Al2 In5 Sc4 in P2/m, monoclinic | DFT (r2SCAN) | formation energy -0.48 eV per atom
Cu8 In3 Mg1 in P3m1, trigonal | DFT (r2SCAN) | formation energy -0.07 eV per atom
AuAsAt in P-1 | r²SCAN+rVV10 | formation energy 0.00 eV per atom
Co2 Ru1 Y6 in Immm, orthorhombic | DFT (r2SCAN) | formation energy -0.11 eV per atom
Al1 Co4 La1 in Cmmm, orthorhombic | DFT (r2SCAN) | formation energy -0.13 eV per atom
Cu2ZnTiS4 in I-42m | DFT (r2SCAN) | formation energy -0.90 eV per atom
Hf1 Ni1 Sc1 in Pnma, orthorhombic | DFT (r2SCAN) | formation energy -0.37 eV per atom
LaEuPt2Ge4 in Amm2 | DFT (r2SCAN) | formation energy -0.93 eV per atom